{"compound": "Ti2ZnGa3 intermetallic", "space_group": "Cmmm", "method": "HSE", "Debye temperature ΘD from the average sound velocity [K]": 461.1}
{"compound": "Ac2F2SeTe", "space_group": "P-3m1", "method": "r²SCAN", "Debye temperature ΘD from the average sound velocity [K]": 259.9}
{"compound": "NbAg2 intermetallic", "space_group": "Immm", "method": "GGA-PBEsol", "Debye temperature ΘD from the average sound velocity [K]": 259.0}
{"compound": "Ti5Cd3", "space_group": "Cmmm", "method": "r²SCAN", "Debye temperature ΘD from the average sound velocity [K]": 346.3}
{"compound": "Cu2GeTe3", "space_group": "Imm2", "system": "at 2 GPa", "method": "r²SCAN", "Debye temperature ΘD from the average sound velocity [K]": 229.1}
{"compound": "potassium yttrium bismuth sulfide (K2YBiS4)", "space_group": "P2/m", "method": "AM05", "Debye temperature ΘD from the average sound velocity [K]": 284.9}
{"compound": "BaOSe2Si", "space_group": "P2_12_12_1", "system": "on the lattice of SrSiOSe2", "method": "r²SCAN", "Debye temperature ΘD from the average sound velocity [K]": 248.5}
{"compound": "MgCdZnHgS4", "space_group": "Pmm2", "method": "GGA-PBEsol", "Debye temperature ΘD from the average sound velocity [K]": 238.9, "reciprocal of the direction-averaged inverse hole effective mass [m₀]": 0.369}
{"compound": "Al2B2InPSb4", "space_group": "Imm2", "method": "MACE-MPA-0 (machine-learned potential)", "Debye temperature ΘD from the average sound velocity [K]": 277.8}
{"compound": "SrPtCuZn", "space_group": "R3m", "method": "r²SCAN", "Debye temperature ΘD from the average sound velocity [K]": 223.3}
{"compound": "Ba2BrSb", "space_group": "R-3m", "method": "GGA-PBEsol", "Debye temperature ΘD from the average sound velocity [K]": 156.2}
{"compound": "Na2InAlSe4", "space_group": "I-4", "method": "AM05", "Debye temperature ΘD from the average sound velocity [K]": 173.5}
{"compound": "potassium lutetium telluride (KLuTe2)", "space_group": "R-3m", "method": "BEEF-vdW", "Debye temperature ΘD from the average sound velocity [K]": 184.4}
{"compound": "Ru2Ni4CoCu", "space_group": "C222", "method": "GGA-PBEsol", "Debye temperature ΘD from the average sound velocity [K]": 494.9}
{"compound": "NaS2Sb", "space_group": "C2/c", "method": "GGA-PBEsol", "Debye temperature ΘD from the average sound velocity [K]": 249.4}
{"compound": "MoIr3Pt2 intermetallic", "space_group": "C2/m", "method": "GGA-PBEsol", "Debye temperature ΘD from the average sound velocity [K]": 405.6}
{"compound": "CaINSr", "space_group": "P-6m2", "method": "PET-OMat-S (machine-learned potential)", "Debye temperature ΘD from the average sound velocity [K]": 278.5}
{"compound": "aluminum silicide (Al6Si5)", "space_group": "R-3c", "system": "on the lattice of Al6Ge5", "method": "GGA-PBEsol", "Debye temperature ΘD from the average sound velocity [K]": 524.2}
{"compound": "Cs2NiH5", "space_group": "P4/mmm", "method": "GGA-PBEsol", "Debye temperature ΘD from the average sound velocity [K]": 237.6}
{"compound": "TiNb2Ga3 intermetallic", "space_group": "Cmmm", "system": "on the lattice of TiV2Ga3", "method": "GGA-PBEsol", "Debye temperature ΘD from the average sound velocity [K]": 414.0}
{"compound": "lead zinc oxide (PbZn2O3)", "space_group": "Immm", "system": "on the lattice of BaZn2O3", "method": "r²SCAN", "Debye temperature ΘD from the average sound velocity [K]": 313.1}
{"compound": "Ge3Se", "space_group": "Cmcm", "method": "GGA-PBEsol", "Debye temperature ΘD from the average sound velocity [K]": 246.8}
{"compound": "lanthanum aluminum selenide (LaAlSe2)", "space_group": "Cm", "method": "PET-OMat-S (machine-learned potential)", "Debye temperature ΘD from the average sound velocity [K]": 278.3}
{"compound": "Sc5Ga4 intermetallic", "space_group": "C2/m", "method": "r²SCAN", "Debye temperature ΘD from the average sound velocity [K]": 267.9}